| Formula | Space group | Theory | Remark | ΔEf [eV atom⁻¹] |
|---|---|---|---|---|
| HfTaW2Si2 | Fmm2 | vdW-DF2 | doubtful: it includes the strain energy of another functional's geometry | -0.09 |